Computed values

Within LDA, ordered W$_{0.5}$Mo$_{0.5}$O$_{3}$ (P4cc) is found to have a wavenumber of the lowest-lying optical phonon at the Brillouin zone centre (negative if imaginary) of -103.8 cm⁻¹.
Within MACE-MPA-0 (machine-learned potential), Co$_{2}$PdPtSi$_{4}$ (Pm) is found to have a wavenumber of the lowest-lying optical phonon at the Brillouin zone centre (negative if imaginary) of 83.78 cm⁻¹.
Sn$_{3}$S$_{2}$Te (P$\bar{3}$m1) was studied in PBE, where its wavenumber of the lowest-lying optical phonon at the Brillouin zone centre (negative if imaginary) equals -59.78 cm⁻¹.
wurtzite AlAs (P63mc) was studied in RPBE+D3, where its wavenumber of the lowest-lying optical phonon at the Brillouin zone centre (negative if imaginary) equals 68.89 cm⁻¹.
Within PET-OMat-S (machine-learned potential), L12 Pt$_{3}$Ti (Pm$\bar{3}$m) is found to have a wavenumber of the lowest-lying optical phonon at the Brillouin zone centre (negative if imaginary) of 101.0 cm⁻¹.
Within PBEsol, SnCdPSb (R3m) is found to have a wavenumber of the lowest-lying optical phonon at the Brillouin zone centre (negative if imaginary) of 40.32 cm⁻¹.
Within PBE, tetragonal barium titanium oxide ((110) biaxial strain, ε = +1%) is found to have a wavenumber of the lowest-lying optical phonon at the Brillouin zone centre (negative if imaginary) of -150.7 cm⁻¹.
MgZnS2 (R3m) was studied in PBEsol, where its wavenumber of the lowest-lying optical phonon at the Brillouin zone centre (negative if imaginary) equals 69.37 cm⁻¹, its mean electronic dielectric constant ε$_{∞}$ equals 5.056, its direction-averaged n(0) equals 2.249 and its Δn (n$_{e}$ − n$_{o}$) equals -0.039.
Within PBEsol, Al$_{2}$Ga$_{3}$InP$_{6}$ (P3m1) is found to have a wavenumber of the lowest-lying optical phonon at the Brillouin zone centre (negative if imaginary) of 41.08 cm⁻¹.
InNiAu$_{2}$ (Pmmm) was studied in PBEsol, where its wavenumber of the lowest-lying optical phonon at the Brillouin zone centre (negative if imaginary) equals 59.76 cm⁻¹.
brookite TiO2 (Pbca) (+3% biaxial strain in the (100) plane) was studied in GFN1-xTB (tight binding), where its wavenumber of the lowest-lying optical phonon at the Brillouin zone centre (negative if imaginary) equals 79.20 cm⁻¹.
Within Stillinger-Weber (force field), ordered HgSe$_{0.2}$Te$_{0.8}$ (Imm2) is found to have a wavenumber of the lowest-lying optical phonon at the Brillouin zone centre (negative if imaginary) of 32.28 cm⁻¹.